Computed values

We ran DFT (r2SCAN) on MoCu3Si8P12 [P1] and found that its shear modulus of elasticity is 53 GPa and its Young's modulus is 137 GPa.

When CaCuF4 [I4/mcm] is calculated with hybrid DFT (HSE06), the calculated band-gap energy is 5.6 eV.

We ran DFT (r2SCAN) on Sr2Hf3O8 [C2/m] and found that its optical dielectric constant is 3.53, its lowest Γ-point optical vibrational wavenumber is 89 cm^-1 and its ω_max(Γ) with LO–TO splitting is 662 cm^-1.

We ran the RPA on the rivals' mixture (on r2SCAN's orbitals) on ordered Ga0.5Al0.5As0.5P0.5 [R3m] and found that its E_RPA(compound) − E_RPA(competing phases) is 42 meV atom⁻¹.

When BaCu9Ga4 [I4/mcm] is calculated with DFT (r2SCAN), the bulk elastic modulus is 107 GPa.

When Ba7Fe7F34 [C2/m] is calculated with DFT (r2SCAN), the calculated band-gap energy is 0.1 eV.

When ordered Mg0.5Zn0.5TiO3 [R3] is calculated with G0W0 with the Bethe-Salpeter equation (from r2SCAN), the calculated optical energy gap from BSE on top of G0W0 is 4.69 eV, the lowest direct excitonic transition energy from G₀W₀ and the Bethe–Salpeter equation is 4.74 eV and the calculated binding energy of the exciton associated with the optical gap is 0.73 eV.

We ran HSE06+D3 on HfGeTe4 [Cmc21] and found that its net magnetization is 0.0 μ_B/atom.